DFT results

r2SCAN with HSE06 band edges gives a Sn contact to InAlAs$_2$(001) (remark: this method failed a lab check: a barrier's change between two contacts on one III–V crystal; this method failed a lab check: a barrier's change between two nitrides or other such compounds on Si or Ge) an n-SBH of 0.548 eV and a p-SBH of 0.812 eV.

r2SCAN+rVV10 with HSE06 band edges gives CsCl-type ThTe(110)/rock-salt MgO(100) (remark: this method failed a lab check: a barrier's change between two metals on one substrate) an n-SBH of 2.05 eV and a p-SBH of 4.64 eV.

r2SCAN+rVV10 with HSE06 band edges gives monolayer WS2 on HfSiS (remark: this method failed a lab check: a barrier's change between two contacts, against spectra) an n-SBH of 1.01 eV and a p-SBH of 1.05 eV.

r2SCAN+rVV10 with HSE06 band edges predicts that Fm-3m Pb(100) on P63cm YInO3(10-10), fit 2 (remark: this method failed a lab check: a barrier's change between two metals on one substrate) has an n-SBH of 0.289 eV and a p-SBH of 3.29 eV.

r2SCAN+rVV10 with HSE06 band edges predicts that P4/nmm ZrSiSe(001) on I-42m Cu2CdGeTe4(110) (remark: this method failed a lab check: a barrier's change between two metals on one substrate) has an n-SBH of 0.283 eV and a p-SBH of 0.242 eV.

r2SCAN+rVV10 with HSE06 band edges predicts that orthorhombic Pt$_2$Ge$_3$(100)/half-Heusler DyNiSb(110) (remark: this method failed a lab check: a barrier's change between two metals on one substrate; 4f levels left out) has an n-SBH of 0.247 eV and a p-SBH of 0.185 eV.

r2SCAN with HSE06 band edges predicts that a Ti$_3$SiC$_2$ contact to AlSb(001) (remark: this method failed a lab check: a barrier's change between two contacts on one III–V crystal; this method failed a lab check: a barrier's change between two nitrides or other such compounds on Si or Ge) has an n-SBH of 0.903 eV and a p-SBH of 0.668 eV.

r2SCAN+rVV10 with HSE06 band edges gives Fm-3m Pb(100) on Fddd SrN6(113), fit 2 (remark: this method failed a lab check: a barrier's change between two metals on one substrate) an n-SBH of 1.96 eV and a p-SBH of 2.95 eV.

r2SCAN+rVV10 with HSE06 band edges gives C2/c Cu6Sn5(001) on Fd-3m La2Hf2O7(110) (remark: this method failed a lab check: a barrier's change between two metals on one substrate) an n-SBH of 2.07 eV and a p-SBH of 3.83 eV.

r2SCAN+rVV10 with HSE06 band edges predicts that tetragonal Sn(101)/antifluorite Na$_2$Te(111) (remark: this method failed a lab check: a barrier's change between two metals on one substrate) has an n-SBH of 1.17 eV and a p-SBH of 1.55 eV.

r2SCAN+rVV10 with HSE06 band edges predicts that Co(0001) on Y$_2$O$_3$(110) has an n-SBH of 2.33 eV.

r2SCAN+rVV10 with HSE06 band edges gives cubic SrMg(100)/wurtz-stannite Cu$_2$CdSiS$_4$(010) (remark: this method failed a lab check: a barrier's change between two metals on one substrate) an n-SBH of 0.369 eV and a p-SBH of 1.99 eV.